Simulation summary

| compound | system | method | remark | result |
|---|---|---|---|---|
| the gas-phase dissociative ionization e⁻ + NbOCl2 → NbCl2 + O⁺ + 2 e⁻ | - | PBE0-D3(BJ)//ωB97X-D3(BJ) | not checked against measurements | thermochemical threshold Eth(0 K) 20.94 eV |
| the reaction Al(CH3)I2* → AlI2* + CH3* on Mo(321) | - | optB88-vdW//rev-vdW-DF2 | the same calculation in rev-vdW-DF2 missed its lab check; only an estimate, as no saddle converged; a reactant or product has no intact minimum | transition-state energy relative to the gas-phase reactant -2.67 eV |
| a-InGaZnO4 cooled at a rate of 270 × 10¹² K/s | O atom (bonded to 3 Ga; to 2 Ga and 1 Zn without the defect; 2.01 Å from the defect) at an O vacancy (charge +2; the missing O was bonded to 1 Ga and 2 Zn; nearest metals Ga at 2.0 Å, Ga at 3.0 Å, Zn at 3.0 Å, Zn at 3.0 Å and Ga at 3.1 Å) | r2SCAN meta-GGA | not checked against measurements; a learned potential made the glass; includes a lasting rearrangement of the glass; without the cell's charged background, about 0.2 eV higher per unit of positive charge; with the core hole its sign may differ | O 1s XPS binding energy shift (initial-state approximation) referenced to the mean of all O sites in the defect-free film 0.96 eV; initial-state chemical shift of the O 1s XPS binding energy from the same atom's defect-free value 0.40 eV |
| amorphous indium gallium zinc oxide with an atomic ratio of In:Ga:Zn = 3:1:2 | Ga atom (bonded to 4 O; 3.68 Å from the defect) at an O vacancy holding one H (charge -1; as H on metal; the missing O was bonded to 2 In and 1 Ga; nearest metals Ga at 1.8 Å, In at 2.2 Å, In at 2.4 Å, Ga at 3.4 Å and Zn at 3.5 Å) | r2SCAN meta-GGA | such values missed their lab check; a learned potential made the glass; it may ionize in a larger cell; metals trap two of the electrons, and in HSE06 such forms are almost never as stable as charge +1 | nuclear quadrupole coupling constant C_Q of ⁷¹Ga -14.0 MHz; EFG asymmetry parameter η 0.66 |
| metal-insulator-metal stack (monoclinic HfO2(010), Mo(110) electrodes, O excess of 5.6 atoms/nm²) | O atom (bonded to 3 Hf at 2.03 to 2.15 Å; 3.9 Å into the monoclinic HfO2(010) from the electrode's outer plane) in a stack | r2SCAN meta-GGA | one small model of the interface | ground-state QTAIM charge of O -1.33 e; number of extra electrons on the core-ionised atom in bands within approximately 1 eV of the Fermi level 0.00 |
| Y on Hf's site in free-standing monolayer 1T-HfS2 | - | r2SCAN+rVV10 | depends on the cell's size; not checked against measurements | formation energy when neutral (from hcp Y and hcp Hf) 0.56 eV |
| clean NiAl(110) | Zr atom (bonded to 4 Cl, and to Ni of the surface) of intact adsorbed ZrCl4, adsorption density 1.08 nm⁻² | r2SCAN+rVV10 | - | Zr–Cl bond length 2.49 Å; Zr–Ni(surf) bond length 2.38 Å; perpendicular height above the outermost heavy atom of the adsorbate-free substrate 2.2 Å |
| Si(100)-(2×1), with one H on each dimer atom | etch step (*O)2(*SiH)SiH + H2O2(g) → (*O)2SiH(OH) + *SiH(OH) (H2O2 breaking the Si-Si dimer bond; O inserted in two of its back bonds), 1.18 nm² cell | HSE06-D3(BJ)//r2SCAN+rVV10 with a CCSD(T) cluster correction | not checked against measurements | binding energy of the reactant on the surface before reaction (negative if bound) -0.29 eV; reaction energy with the separated reactants as the zero of energy -6.14 eV |